crystal, space group, method, formation energy [eV per atom]
SnIn2TlBr5, Cmc21, r2SCAN+rVV10, -0.7
FeAt3O9, P63, r²SCAN, -0.6
Ga3La2Ge, Fmmm, r²SCAN, -0.9
PdK2BrF3, Amm2, r²SCAN, -2.1
Ho2NdK3Te6, C2/m, r2SCAN+rVV10, -1.7
Al2Cu3Ni, Cmmm, r²SCAN, -0.3
KPbCl3, Cmcm, r2SCAN+rVV10, -1.8
lizardite-type Co3Si2O9H4, P31m, r2SCAN+U+rVV10, -1.8
La5ZnGe2, I4/mcm, r²SCAN, -0.6
AgCuRhMg, F-43m, r²SCAN, -0.1
D019 InTi3, -, r²SCAN, -0.2
Ga3AuCa, Cmcm, r²SCAN, -0.6
PaCaLiF8, I-4, r²SCAN, -4.0
Ca2CmNbO6, Pc, r²SCAN, -3.3
RaCsP, Pnma, r2SCAN+rVV10, -0.8
TiMg2GeN4, Pmn21, r²SCAN, -1.1